DFT results

| Crystal | Symmetry | System | Functional | Result |
|---|---|---|---|---|
| CdZn3Sn2O8 | R-3m | - | PET-OMAD-S (machine-learned potential) | isotropic shear modulus μ (Hill approximation) 42.48 GPa; Young's modulus (Voigt–Reuss–Hill average) 116.6 GPa; stiffness matrix element C11 224.4 GPa; stiffness matrix element C12 117.2 GPa; stiffness matrix element C13 113.5 GPa; stiffness matrix element C33 231.3 GPa |
| MgAg2TiSe4 | I-4 | +1.5% shear strain between [110] and [001] | r2SCAN meta-GGA | E(ε) − E(0) 0.240 meV atom⁻¹; τ 0.198 GPa |
| HfZr4S3Se7 | P3m1 | +3% strain along the [11-20] axis, no transverse cell relaxation | HSE06+D3(BJ) | computed E_g (direct) 1.508 eV |
| Na2LuScSeS3 | Pm | - | r2SCAN meta-GGA | formation energy -2.03 eV atom⁻¹ |